First-principles data

Calculations on CuNbO3 [C2/m] (-1.5% isotropic strain within the (100) plane) with r²SCAN yield a distance from O to its farthest first-shell neighbor of 2.047 Å and an out-of-plane strain normal to (100) of 0.544 %.